Calculated properties

Calculations on CsCl-type YAl with MACE-MPA-0 (machine-learned potential) yield a heat of formation of -0.42 eV per atom.
Calculations on Sm1 Tl3 (No. 221) with SevenNet-l3i5 (machine-learned potential) yield a heat of formation of -0.29 eV per atom. In experiments on Sm1 Tl3 (Pm-3m), the formation enthalpy is -0.411 eV/atom (AuCu3 type, 298 K, DTA).
Calculations on C4 Hf8 N1 (No. 166) with DFT-PBEsol yield a heat of formation of -0.99 eV per atom.
With rSCAN, we obtain for W4NbMoGe4Si8 (Amm2) a heat of formation of -0.20 eV per atom.
With DFT-HSE06, we obtain for Ga1 Na1 Si1 (No. 194) (remark: doubtful: it includes the strain energy of another functional's geometry) a heat of formation of -0.08 eV per atom.
With optPBE-vdW, we obtain for C5 Nb1 Ta2 V2 (No. 139) (remark: doubtful: it includes the strain energy of another functional's geometry) a heat of formation of -0.57 eV per atom.
With revTPSS, we obtain for As1 Ba3 Na3 Sb2 (No. 189) (remark: doubtful: it includes the strain energy of another functional's geometry) a heat of formation of -0.92 eV per atom.
Calculations on Fe4Pt3Pd2 (C2/m) with BEEF-vdW (remark: doubtful: it includes the strain energy of another functional's geometry) yield a heat of formation of -0.14 eV per atom.
With rev-vdW-DF2, we obtain for Al2 Ga1 In3 N6 (No. 5) (remark: doubtful: it includes the strain energy of another functional's geometry) a heat of formation of -0.59 eV per atom.
Calculations on Ag1 Y2 (No. 189) with r²SCAN+rVV10 (remark: doubtful: it includes the strain energy of another functional's geometry) yield a heat of formation of -0.19 eV per atom.
With PET-OMat-S (machine-learned potential), we obtain for Dy1 Ga1 In3 Ti2 (No. 42) a heat of formation of -0.32 eV per atom.
With DFT-r2SCAN, we obtain for Ga1 Ir2 Mo1 Rh4 (No. 123) a heat of formation of -0.31 eV per atom.
Calculations on Cu3 Na3 P2 S1 Se7 (No. 1) with PBEsol+D3 (remark: doubtful: it includes the strain energy of another functional's geometry) yield a heat of formation of -0.40 eV per atom.
With DFT-HSE06, we obtain for LaB4C4 (P-6m2) a heat of formation of -0.12 eV per atom.
With DFT-PBEsol, we obtain for Se3 Tl2 Zr1 (No. 11) a heat of formation of -0.87 eV per atom.
With PET-OMat-S (machine-learned potential), we obtain for Nb1 Ta4 W1 (No. 123) a heat of formation of -0.03 eV per atom.
With DFT-PBEsol, we obtain for ordered Sr0.5Ca0.5InAlTe0.5Se3.5 (No. 1) a heat of formation of -1.04 eV per atom.
Calculations on Al2 S1 Si1 (No. 122) with DFT-PBEsol yield a heat of formation of -0.34 eV per atom.
Calculations on B4 Mn1 Nb1 Ta1 (No. 44) with DFT-HSE06 (remark: doubtful: it includes the strain energy of another functional's geometry) yield a heat of formation of -0.66 eV per atom.
Calculations on ordered Ba3Hf0.5Zr1.5O7 (No. 38) with MACE-MPA-0 (machine-learned potential) yield a heat of formation of -3.30 eV per atom.
With PET-OMat-S (machine-learned potential), we obtain for Mn3Ga4 (R-3m) a heat of formation of -0.09 eV per atom.
Calculations on Cs2 F4 H2 Si1 (No. 12) with DFT-PBEsol yield a heat of formation of -2.21 eV per atom.
Calculations on ordered In0.2Al0.8As0.4Sb0.6 (No. 160) with OFR2 (remark: doubtful: it includes the strain energy of another functional's geometry) yield a heat of formation of -0.28 eV per atom.
With DFT (LDA), we obtain for Mo2 Se5 Te3 V1 W1 (No. 6) (remark: doubtful: it includes the strain energy of another functional's geometry) a heat of formation of -0.45 eV per atom.
With DFT (LDA), we obtain for Na4 Se4 Sn1 (No. 114) a heat of formation of -0.95 eV per atom.
With DFT-PBEsol, we obtain for ytterbium orthovanadate (No. 141) (remark: doubtful) a heat of formation of -2.78 eV per atom.
With SevenNet-l3i5 (machine-learned potential), we obtain for N2 O1 Ta1 Y1 (No. 26) a heat of formation of -1.96 eV per atom.
Calculations on In1 P1 Y2 (No. 166) with DFT-PBEsol yield a heat of formation of -1.06 eV per atom.
With DFT-r2SCAN, we obtain for Ag1 Al5 Ti4 (No. 123) a heat of formation of -0.38 eV per atom.
Calculations on As8 Sc5 Ti3 (No. 8) with PET-MAD-S 1.6 (machine-learned potential) yield a heat of formation of -1.33 eV per atom.
With DFT-r2SCAN, we obtain for Mg5 Pt1 Rh4 (No. 123) a heat of formation of -0.56 eV per atom.
Calculations on Si2 Ta2 V1 (No. 127) with mBEEF yield a heat of formation of -0.48 eV per atom.